Calculated properties

| crystal | symmetry | case | theory | VBM depth below vacuum [eV] |
|---|---|---|---|---|
| orthorhombic ZrSnTe4 | Cmc2_1, #36 | (010) surface plane | r2SCAN+rVV10 | 4.72 |
| trigonal Sr5Ta4O15 | P-3c1, #165 | (0001) surface plane | r²SCAN | 5.40 |
| orthorhombic CdBeSe2 | Pna2_1, #33 | (010) surface plane | r2SCAN+rVV10 | 6.14 |
| orthorhombic PbSe | Cmcm, #63 | (010) surface plane | r2SCAN+rVV10 | 4.56 |
| tetragonal BaPb2Bi2 | I4/mmm, #139 | (101) surface plane | r2SCAN+rVV10 | 3.93 |
| triclinic Ba2V2O7 | P-1, #2 | (010) surface plane | r²SCAN | 6.79 |
| rhombohedral NaInS2 | R-3m, #166 | (10-14) surface plane | r2SCAN+rVV10 | 5.63 |
| orthorhombic KNaSe | Pnma, #62 | (100) surface plane | r2SCAN+rVV10 | 3.03 |
| triclinic CaAsP2 | P-1, #2 | (010) surface plane | r²SCAN | 3.82 |
| monoclinic BaSc2F8 | C2/m, #12 | (100) surface plane | r²SCAN | 9.07 |
| triclinic MgV2O6 | P-1, #2 | (110) surface plane | r2SCAN+U | 8.61 |
| orthorhombic NaLiTe | Pnma, #62 | (100) surface plane | r2SCAN+rVV10 | 3.64 |